Computed values

rev-vdW-DF2 predicts that Si(CH₃)₃ on the (110) surface of tungsten has a minimum bond length from adsorbed-species silicon to surface tungsten of 2.62 Å, a minimum bond length from adsorbed-species carbon to surface tungsten of 2.65 Å, a minimum bond length from adsorbed-species hydrogen to surface tungsten of 2.14 Å and a largest C-Si bond length inside the adsorbate of 1.92 Å.